diamond cubic Si (space group Fd-3m), Pt on Si's site next to Se on Si's site, net spin 1 μB at charge +1 and 2 μB at charge 0 / r2SCAN meta-GGA (remark: the spin is unsure; this method missed its lab check) / (+/0) defect level above the top of the valence band: 0.50 eV / (+/0) defect level below the bottom of the conduction band: 0.27 eV
amorphous indium gallium zinc oxide with an atomic ratio of In:Ga:Zn = 3:2:1, In atom (bonded to 6 O at 2.09 to 2.28 Å), sample 3, generated by quenching, no defect introduced / HSE06 on r2SCAN geometries (remark: such values missed their lab check, which had only other elements; a learned potential made the glass; the sign means little, as η is near 1) / ¹¹⁵In NQCC (C_Q): 102 MHz
monoclinic zirconium dioxide (space group No. 14), Cl–La defect pair (ClO–LaZr), charge -1, spin 1/2, on the O site with 3 Zr at a mean 2.09 Å, about C1 symmetry, nucleus: O with 4 Zr at 2.11 to 2.38 Å, 2.13 Å from the atom with the most spin / PBEsol on HSE06 geometries / ¹⁷O hyperfine coupling (Axx + Ayy + Azz)/3: 2.83 MHz / ¹⁷O dipolar hyperfine coupling T (A∥ = a_iso + 2T): -5.11 MHz / net spin within the atom's Voronoi cell: 0.061 electrons
(111)-oriented germanium passivated with one hydrogen atom on each topmost atom, ordered monolayer of the alkyne C20H38 (Ge-H* + R-C≡CH → Ge-CH=CHR*, R = octadecyl) / rev-vdW-DF2 (remark: this kind of calculation missed its lab check) / surface density that minimises the energy per molecule, of the two values 3.61 and 4.81: 4.81 molecules/nm²
ZrO₂:Ce (Pca2₁, Ce on 12.5% of cation sites), (111) thin film, in-plane biaxial strain -2%, one Zr₂₈Ce₄O₆₄ quasirandom supercell, homogeneous ferroelectric switching with the path passing through the tetragonal polymorph / HSE06 on r2SCAN+rVV10 geometries (remark: not checked against measurements) / transition-state energy for polarization switching, relative to the initial polar state: 19.9 meV per formula unit
amorphous ternary oxide containing indium and zinc in a mole ratio of 1 to 5, O atom (bonded to 4 Zn; 3.83 Å from the defect) at interstitial H (charge -1; as a hydroxyl; nearest metals Zn at 2.4 Å, Zn at 2.4 Å, Zn at 2.5 Å, Zn at 2.6 Å and Zn at 2.6 Å) / r2SCAN meta-GGA (remark: such values missed their lab check; a learned potential made the glass; it may ionize in a larger cell; metals trap two of the electrons, and in HSE06 such forms are almost never as stable as charge +1; includes a lasting rearrangement of the glass) / C_Q(¹⁷O): 1.95 MHz / quadrupolar asymmetry: 0.38
tetragonal stannic oxide (SnO₂) (space group No. 136), rutile-type structure, shear on (010) along [001], other stresses relaxed / DFT (PBEsol) / τ_true(γ = 1.4%): 1.25 GPa / τ_true(γ = 3.5%): 3.11 GPa / τ_true(γ = 7%): 6.09 GPa / τ_true(γ = 10.5%): 8.87 GPa / τ_true(γ = 14%): 11.3 GPa / τ_true(γ = 17.5%): 13.4 GPa
bulk ZnF₂ crystal (space group P42/mnm), etch reaction ZnF2(s) + Hdmae(g) → ZnF(dmae)(g) + HF(g) (dmae = 2-dimethylaminoethoxide) / HSE06-D3(BJ)//r2SCAN+rVV10 (remark: only r2SCAN+rVV10 has a lab check's verdict) / net reaction energy per atom removed: 2.28 eV